Calculated properties

Crystal & Space group & System & Functional & Remark & Result \\
\hline
Cr & Pm-3n & Ti substituting for Cr (14-fold site), 1 in 32 & HSE06 & - & ΔE$_{sub}$ 0.34 eV \\
SrPd$_2$P$_4$ & I4/mmm, No. 139 & - & r2SCAN & - & volume per atom 19.4 Å³ per atom \\
SrCa$_2$Te$_3$(010) surface & Immm, No. 71 & 12.8 Å thick & r²SCAN+D3(BJ)-ATM & - & electron affinity 2.66 eV \\
Ti$_2$Cu$_3$Si(10$\bar{1}$0) surface & P6$_3$/mmc, No. 194 & 8.4 Å thick & HSEsol & doubtful: it includes the strain energy of another functional's geometry & γ$_{surf}$ 2.08 J/m² \\
Ag$_{14}$GaSn & Amm2, No. 38 & neutral Ag vacancy (site 4 of 7), periodic cell with 32 atoms & r²SCAN+D3(BJ)-ATM & - & D(E) averaged from about 0.4 eV below to about 0.4 eV above E$_F$ 0.278 states/eV per atom \\
TiPt$_5$P & P4/mmm, No. 123 & P-site Te, sublattice concentration 1/4 & r²SCAN+SOC & - & ΔE$_{sub}$ 2.64 eV \\
Hf$_3$ZrIn$_3$(0001) surface & P6$_3$/m, No. 176 & 12.5 Å thick & HISS & - & D(E) averaged from about 0.2 eV below to about 0.2 eV above E$_F$ 0.548 states/eV per atom \\
HfNi$_2$Si$_2$(100) surface & I4/mmm, No. 139 & 5.6 Å thick & PBEsol & - & electron work function 4.66 eV \\
Zr2FeAl3 & P63/mmc & Ni substituting for Al, 1 in 18 & PBEsol+DMFT & not the ground state & largest long-lived d-shell local moment in the paramagnetic state 0.644 Bohr magnetons; highest instantaneous on-site magnetic moment of the d electrons 1.914 Bohr magnetons \\
RhTeCl & C2/m & sheet, 3 layers & r²SCAN+D3(BJ) & - & cleavage energy 0.37 J/m² \\
FrRb$_4$H$_5$ & Immm, No. 71 & H-site O (site 1 of 3), sublattice concentration 1/15 & PBEsol & - & ΔE$_{sub}$ -1.23 eV \\
Pt$_2$Pd$_8$Bi & P$\bar{1}$, No. 2 & neutral Pd vacancy (site 3 of 4), 33-atom cell, μ$_i$ = μ$_i$(pure element) & r²SCAN+SOC & doubtful: it includes the strain energy of another functional's geometry & defect formation energy 0.75 eV \\
Pt$_7$Sn & Fm$\bar{3}$m, No. 225 & Pt-site Pd (next to 12 Pt), sublattice concentration 1/28 & r2SCAN & - & lattice constant a 7.964 angstrom; mean dopant-site bond length (CN = 12) 2.814 angstrom; relative change in volume per atom -0.086 % \\
Zr$_4$SnSe$_5$Te$_5$ & P3m1, No. 156 & - & HISS & - & D(E) averaged from about 0.4 eV below to about 0.4 eV above E$_F$ 0.091 states/eV per atom \\
Na$_5$AgAs$_2$S$_8$ & Pm, No. 6 & - & PBEsol & doubtful & optical extinction coefficient at a wavelength of 589 nm 0.289 \\
CsFe$_2$S$_3$ & C2/m, No. 12 & neutral Fe vacancy, periodic cell with 24 atoms & PBEsol & - & total magnetic moment per cell 2 Bohr magnetons; largest local spin magnetic moment μ$_{spin}$ 1.951 Bohr magnetons \\